Ba2CrO4 (space group P21/c) was studied in r²SCAN+U, where its formation energy relative to the convex hull equals 0.0 meV per atom and its density ρ equals 5.44 g cm⁻³.